Calculated properties

Task: estimate the r²SCAN+rVV10 result for the reaction WF6 → WF5* + F* on Ru (0001), bare (slab cell with a surface area of 1.01 nm²).
Answer: W–F separation at the saddle point for the bond that breaks 2.39 Å, lower limit on the imaginary-mode wavenumber at the TS 59 1/cm and zero-point energy of the transition state less that of the separated reactants -0.03 eV